First-principles data

half-Heusler CoSnZr / DFT-r2SCAN / absorptive part of the interband relative permittivity at 0.5 eV 15 / absorptive part of the interband relative permittivity at 0.75 eV 13 / absorptive part of the interband relative permittivity at 1 eV 8.4 / absorptive part of the interband relative permittivity at 1.25 eV 9.3 / absorptive part of the interband relative permittivity at 1.5 eV 9.4 / absorptive part of the interband relative permittivity at 2 eV 16
InIr$_{8}$Y$_{3}$ (R3m) / DFT-r2SCAN / absorptive part of the interband relative permittivity at 0.5 eV 88 / absorptive part of the interband relative permittivity at 0.75 eV 65 / absorptive part of the interband relative permittivity at 1 eV 55 / absorptive part of the interband relative permittivity at 1.25 eV 45 / absorptive part of the interband relative permittivity at 1.5 eV 40 / absorptive part of the interband relative permittivity at 2 eV 39
CoFe$_{3}$Zr$_{2}$ (R$\bar{3}$m) / DFT-r2SCAN / absorptive part of the interband relative permittivity at 3 eV 20 / absorptive part of the interband relative permittivity at 5 eV 9.5
GaRhY$_{2}$ (P2$_{1}$/m) / DFT-r2SCAN / absorptive part of the interband relative permittivity at 0.5 eV 63 / absorptive part of the interband relative permittivity at 0.75 eV 50 / absorptive part of the interband relative permittivity at 1 eV 39 / absorptive part of the interband relative permittivity at 1.25 eV 26 / absorptive part of the interband relative permittivity at 1.5 eV 17 / absorptive part of the interband relative permittivity at 2 eV 15
Pt$_{4}$RhY (Cmmm) / DFT-r2SCAN / absorptive part of the interband relative permittivity at 3 eV 12 / absorptive part of the interband relative permittivity at 5 eV 7.3
Al$_{3}$PtY$_{2}$ (R$\bar{3}$m) / DFT-r2SCAN / absorptive part of the interband relative permittivity at 0.5 eV 78 / absorptive part of the interband relative permittivity at 0.75 eV 58 / absorptive part of the interband relative permittivity at 1 eV 45 / absorptive part of the interband relative permittivity at 1.25 eV 26 / absorptive part of the interband relative permittivity at 1.5 eV 22 / absorptive part of the interband relative permittivity at 2 eV 16
Mo$_{2}$S$_{2}$Te$_{4}$W (P3m1) / r2SCAN+rVV10 / absorptive part of the interband relative permittivity at 3 eV 14 / absorptive part of the interband relative permittivity at 5 eV 14
SZr$_{3}$ (Cmcm) / DFT-r2SCAN / absorptive part of the interband relative permittivity at 3 eV 15 / absorptive part of the interband relative permittivity at 5 eV 9.1
AgAsSe (Pnma) / r2SCAN+rVV10 / absorptive part of the interband relative permittivity at 0.5 eV 3.9 / absorptive part of the interband relative permittivity at 0.75 eV 3.9 / absorptive part of the interband relative permittivity at 1 eV 4.4 / absorptive part of the interband relative permittivity at 1.25 eV 5.8 / absorptive part of the interband relative permittivity at 1.5 eV 5.8 / absorptive part of the interband relative permittivity at 2 eV 6.3
Ga$_{2}$IrPt (P4/mmm) / DFT-r2SCAN / absorptive part of the interband relative permittivity at 0.5 eV 26 / absorptive part of the interband relative permittivity at 0.75 eV 21 / absorptive part of the interband relative permittivity at 1 eV 14 / absorptive part of the interband relative permittivity at 1.25 eV 14 / absorptive part of the interband relative permittivity at 1.5 eV 13 / absorptive part of the interband relative permittivity at 2 eV 11
Cu$_{2}$LaZn (Pnma) / DFT-r2SCAN / absorptive part of the interband relative permittivity at 0.5 eV 65 / absorptive part of the interband relative permittivity at 0.75 eV 54 / absorptive part of the interband relative permittivity at 1 eV 40 / absorptive part of the interband relative permittivity at 1.25 eV 29 / absorptive part of the interband relative permittivity at 1.5 eV 23 / absorptive part of the interband relative permittivity at 2 eV 21
As$_{2}$NiTa (P$\bar{3}$m1) / DFT-r2SCAN / absorptive part of the interband relative permittivity at 0.5 eV 20 / absorptive part of the interband relative permittivity at 0.75 eV 17 / absorptive part of the interband relative permittivity at 1 eV 25 / absorptive part of the interband relative permittivity at 1.25 eV 32 / absorptive part of the interband relative permittivity at 1.5 eV 24 / absorptive part of the interband relative permittivity at 2 eV 25